Calculated properties

- hexagonal La2O3 (P-3m1), Fe on La's site, charge +1, spin 3, about Cs symmetry, nucleus: La with 7 O at 2.33 to 2.71 Å, 3.38 Å from the atom with the most spin: r2SCAN on HSE06 geometries Voronoi spin population of the atom 0.001 electrons
- loss of H⁺ and H2O from [Ce(H3SiO4)2(H2O)6]⁺ to give [Ce(H3SiO4)2(OH)(H2O)4] in water, ligand, in any protonation state: silicate: r2SCAN-D4/SMD//B3LYP-D4 with no outer waters and a literature proton hydration energy (remark: the same calculation in ωB97M-V/SMD missed its lab check; the method's mean absolute error on like measurements is 4.0 log units; Ce's f orbital was held fixed, which can move it by several kJ/mol) pK_a at 25 °C 10.2
- Ga-Zn-O in the amorphous phase (Ga:Zn at. ratio 1:1), O atom (bonded to 2 Ga and 1 Zn; 2.89 Å from the defect) at an O vacancy (charge 0; the missing O was bonded to 1 Ga and 2 Zn; nearest metals Zn at 1.4 Å, Ga at 1.7 Å, Zn at 1.9 Å, Ga at 3.1 Å and Ga at 3.4 Å): HSE06 on r2SCAN geometries (remark: such values missed their lab check; a learned potential made the glass) ¹⁷O quadrupolar coupling constant C_Q 4.85 MHz
- bare (0001)-oriented β-Si3N4 surface, surface Si atom (bonded to 3 N, and to F of the adsorbate; 0.2 Å below the adsorbate-free surface's top heavy atom) beside reacted BF3 (split into BF2 (on N and Si) and F (on Si)), 0.67 nm⁻² coverage: r2SCAN ΔSCF on r2SCAN+rVV10 geometries (remark: its lab check passed, but had no case like this; the surface is metastable, as it has a lower form; other products may be lower) Si 2p3/2 binding energy (referenced to the vacuum level of the adsorbate-free surface, calibrated to one measured line) 108.28 eV, Si 2p3/2 relative binding energy (substrate line set to zero) 1.47 eV, initial-state component of the Si 2p3/2 binding energy shift with respect to the substrate line 1.08 eV, Si 2p3/2 XPS shift due to final-state effects, measured from the substrate's own peak 0.39 eV
- I transfer from adsorbed SiFI3 to the Si/Ti-terminated C54-TiSi2(131) surface (unit cell with a < b < c) to give SiFI2* and I*: rev-vdW-DF2 (remark: not checked against measurements; an adsorbate has partly split; close to its periodic image, so may depend on the cell's size) ΔE_rxn (species adsorbed separately) -1.40 eV
- initially adsorbate-free Cu(110) slab with Cl added at an areal density of 8.4 nm⁻², recoil ejection of Cl from the surface, Cl atom 0.41 Å below the topmost atom, with 3 Cl-Cu bonds to the surface, recoil along the outward surface normal, 0.72 nm² cell, 0 K: r2SCAN molecular dynamics (remark: this method missed its lab check on differences between elements' cohesive energies) threshold recoil energy 3.46 eV, threshold recoil energy divided by the unrelaxed removal energy 1.09
- In-Ga-O in the amorphous phase (In:Ga at. ratio 2:1), O atom (bonded to 3 In; 3.31 Å from the defect) at an O vacancy holding one H (charge +1; as H on metal; the missing O was bonded to 1 In and 2 Ga; nearest metals In at 1.6 Å, Ga at 1.9 Å, Ga at 3.2 Å, In at 3.2 Å and Ga at 3.3 Å): r2SCAN (remark: not checked against measurements; a learned potential made the glass; includes a lasting rearrangement of the glass; without the cell's charged background, about 0.2 eV higher per unit of positive charge; with the core hole its sign may differ) initial-state O 1s core-level binding energy shift relative to the O average in the defect-free film -0.21 eV, change in the atom's initial-state O 1s binding energy on introducing the defect -0.10 eV
- the aqueous cleavage of the Si-N bond of SiF3-N(SiH3)2 (a cluster model of silicon nitride) by OH⁻, 4 further explicit waters, etchant at 1 mol/L, associative path: ωB97M-V/SMD//B3LYP-D4 (remark: this method missed its lab check; ωB97M-V's Si-N barriers are far below those from measured etch rates) gas-phase ΔE_el part of the activation Gibbs energy at 25 °C 106.4 kJ/mol, solvation contribution to the Gibbs free energy of activation (implicit solvent, 25 °C) -11.1 kJ/mol, contribution of the zero-point energy change to the free energy of activation at 25 °C -13.0 kJ/mol, thermal enthalpy contribution to the Gibbs free energy of activation at 25 °C -0.9 kJ/mol, activation entropy term −TΔS‡ at 25 °C 0.6 kJ/mol
- the reaction chd* → cyclo[CH2CHCHCHCHCH]* + H* on Mo(110) precovered with 2.3 acac per nm², 1.75 nm² cell, acac: acetylacetonate, chd: 1,3-cyclohexadiene: r2SCAN+rVV10//rev-vdW-DF2 (remark: the same calculation in rev-vdW-DF2 missed its lab check on clean surfaces' barriers; the layer has a lower arrangement that the search missed; any barrier to entering the layer is left out) transition-state energy referenced to the vapor-phase reactant -1.61 eV
- amorphous oxide with a metal composition of In:Ga:Zn = 1:2:1, Zn atom (bonded to 5 O; 3.64 Å from the defect) at an O vacancy with one H 3.9 Å away (charge -1; as H on metal; the missing O was bonded to 1 In and 2 Ga; the metals nearest to the vacant site are In at 1.4 Å, Ga at 1.7 Å, Zn at 2.2 Å, Ga at 2.8 Å and Zn at 3.6 Å): r2SCAN (remark: such values missed their lab check; a learned potential made the glass; metals trap two of the electrons, and in HSE06 such forms are almost never as stable as charge +1) ⁶⁷Zn quadrupole coupling constant (C_Q) -23.3 MHz, asymmetry η_Q of the quadrupole coupling tensor 0.82
- In-Zn-O in the amorphous phase (In:Zn at. ratio 5:1), O atom (neighbours Zn at 1.92 Å (which has 4 O), In at 2.12 Å (5 O), In at 2.20 Å (6 O)), melt-quench model no. 3, without defects, 1 eV smearing, energy calibration from the experimental ZnO peak position: r2SCAN with half a core hole (remark: not checked against measurements; a learned potential made the glass) O K-edge absorption cross section at the 1st of 2 peaks 0.87 Mb, absolute height of the 2nd of 2 peaks in the oxygen K-edge absorption spectrum 0.77 Mb
- ZB gallium arsenide, W_i defect, charge +1, spin 1/2, about C3v symmetry, nucleus: W with 4 Ga at 2.57 to 2.74 Å and 6 As at 2.78 to 2.89 Å, part of the defect and with the most spin: HSE06 (remark: transition-metal guests' couplings missed their lab check; much of the isotropic part may be the PAW potential's error; the PAW potential made test molecules' isotropic parts too large; the orbital term is left out, and may be large; the isotropic part lacks core polarization; in a test radical the isotropic part was over 25% off the all-electron value) A_iso(¹⁸³W) -66.3 MHz
- α-Al2O3 (R-3c), Ir on Al's site, charge -2, spin 1, about C3 symmetry, nucleus: O with 4 Al at 1.80 to 2.08 Å, 4.25 Å from the atom with the most spin, mean of 3 alike: r2SCAN on HSE06 geometries (remark: this charge is never the stable one; in a test radical the isotropic part was over 25% off the all-electron value) isotropic ¹⁷O HFCC -2.57 MHz, electron–nuclear dipolar coupling constant T for ¹⁷O (A∥ = A_iso + 2T) -0.30 MHz
- Si(100)-(2×1) with OH- and H-capped dimer ends, the OH ends all on one side of the row, recoil ejection of H from the surface, 3.692 eV H recoil perpendicular to and away from the surface, site 0.64 Å below the outermost atom, 1 H–Si surface bond, cell area 1.18 nm², 0 K, one run: r2SCAN molecular dynamics peak pull-back force F_max(H) 2.85 eV/Å, outward normal displacement of H at peak force 0.53 Å, polar angle of the outgoing velocity as the H comes free 27 deg, in-plane kinetic energy of H on leaving the surface 0.05 eV, total kinetic energy of the slab atoms at the moment the H comes clear 0.03 eV, maximum slab-atom displacement d_max as the H clears the surface 0.07 Å
- aqueous oxidation of the Si-Si bond of SiH(OSiH3)(SiH3)-SiH3 (a cluster model of silicon's native oxide) by ClO⁻, 3 extra explicit waters, c(etchant) = 1 mol/L, oxidation in one step: B3LYP-D4/C-PCM (remark: this method missed its lab check; only the oxidant's O transfer was searched, and its Cl transfer may be much faster) Gibbs energy change at 25 °C on going from the structure at the foot of the ωB97M-V barrier to the one at its top 55.1 kJ/mol
- aqueous cleavage of the Ge-O bond of Ge(GeH3)2(OH)-OGeH3 (a cluster model of germanium's native oxide) by water, adduct-free direct route in pure H₂O, 3 explicit waters in addition to the reactants: PBE0-D3(BJ)/SMD//B3LYP-D4 (remark: this method missed its lab check) largest free energy barrier at 25 °C measured from the reactants or any preceding minimum 90.3 kJ/mol, common logarithm of the transition-state theory (TST) rate per bond per second in pure water at 25 °C -3.0